Q: What does r2SCAN+rVV10 give for Y₆AlBi₂ [#189]?
A: The magnetisation is 0.26 T and the spin polarisation at Fermi level is -71 %.